Simulation summary

Task: estimate the DFT-PBEsol result for SrAuZnSi2 (space group I-4m2).
Answer: bulk modulus 88 GPa

Task: estimate the DFT-PBEsol result for TiNi$_5$Cu$_2$ (space group No. 139).
Answer: bulk modulus 206 GPa

Q: What does PET-OMAD-S (machine-learned potential) give for HfZr3Si8 (space group Cm)?
A: The bulk modulus is 128 GPa.

Task: estimate the WC result for LiGaS2 (space group I-42d).
Answer: bulk modulus 45 GPa

Q: What does r2SCAN+D3(BJ) give for Bi$_2$IBr$_5$ (space group No. 1)?
A: The bulk modulus is 11 GPa.

Q: What does SevenNet-0 (machine-learned potential) give for Sc$_2$NiAl$_4$Si$_2$ (space group No. 139)?
A: The bulk modulus is 107 GPa.

Q: What does DFT-PBEsol give for Nb$_5$S$_2$ (space group No. 139)?
A: The bulk modulus is 138 GPa.

Task: estimate the DFT-PBEsol result for MgHg4STe4 (space group I-4m2).
Answer: bulk modulus 43 GPa

Q: What does PET-OMat-S (machine-learned potential) give for ScHfIrPd (space group No. 216)?
A: The bulk modulus is 157 GPa.

Task: estimate the SevenNet-0 (machine-learned potential) result for HfZr2PtAu2Al3 (space group Amm2).
Answer: bulk modulus 131 GPa

Task: estimate the EAM (force field) result for TiTa$_5$Pt$_2$ (space group No. 115).
Answer: bulk modulus 167 GPa

Task: estimate the DFT-HSE06 result for CuNi$_5$Se$_8$ (space group No. 216).
Answer: bulk modulus 98 GPa